Computed values

According to r2SCAN+rVV10, trigonal Li2Mg3Al2Te2Se5 [P-3m1] has a volume of 23.7 Å³/atom.